When tantalum in an interstitial position (Ta_i) in GaN (M_tot = 1 μ_B at q = +4, M_tot = 0 μ_B at q = +3, metastable state at q = +3) is calculated with DD-r2SCAN (remark: the same atoms are lower as another defect; an unsure charge correction; such values missed their lab check), the energy released on relaxing charge state +4 from the equilibrium geometry of charge state +3 to its own is 1.62 eV, the dimensionless Huang–Rhys coupling constant S for the defect relaxing in charge state +4 from its charge +3 geometry is 71, the ħΩ (charge +4, +4/+3 configuration coordinate) is 21 meV, the energy released on relaxing charge state +3 from the equilibrium geometry of charge state +4 to its own is 1.00 eV, the dimensionless Huang–Rhys coupling constant S for the defect relaxing in charge state +3 from its charge +4 geometry is 55 and the ħΩ (charge +3, +4/+3 configuration coordinate) is 16 meV. We ran HSE on the aluminum–fluorine complex (Al_Si–F_i) in alpha-quartz SiO2 in P3_221 (total magnetization (μB): 1 for q = +1, 0 for q = 0) (remark: the same atoms are lower as another defect; from an extrapolated curve; such values missed their lab check) and found that its energy released on relaxing charge state +1 from the equilibrium geometry of charge state 0 to its own is 0.84 eV and its dimensionless Huang–Rhys coupling constant S for the defect relaxing in charge state +1 from its charge 0 geometry is 21. When the germanium–hydrogen complex (Ge_Si–H_i) in 4H-SiC (Si(k) site, total magnetization 1 μ_B (q = 0) and 0 μ_B (q = -1)) is calculated with HSE (remark: one charge is never the lowest (negative U); the pair isn't bound at some charges; such values missed their lab check), the energy released on relaxing charge state 0 from the equilibrium geometry of charge state -1 to its own is 0.64 eV, the dimensionless Huang–Rhys coupling constant S for the defect relaxing in charge state 0 from its charge -1 geometry is 9.5, the ħΩ (charge 0, 0/-1 configuration coordinate) is 62 meV, the energy released on relaxing charge state -1 from the equilibrium geometry of charge state 0 to its own is 0.70 eV, the dimensionless Huang–Rhys coupling constant S for the defect relaxing in charge state -1 from its charge 0 geometry is 9.7 and the ħΩ (charge -1, 0/-1 configuration coordinate) is 69 meV. When a scandium dopant on a hafnium site (Sc_Hf) in HfO2 in Pca2_1 (total magnetization (μB): 2 for q = +1, 1 for q = 0) is calculated with HSE (remark: the same atoms are lower as another defect; from an extrapolated curve; such values missed their lab check), the energy released on relaxing charge state +1 from the equilibrium geometry of charge state 0 to its own is 1.03 eV and the dimensionless Huang–Rhys coupling constant S for the defect relaxing in charge state +1 from its charge 0 geometry is 32.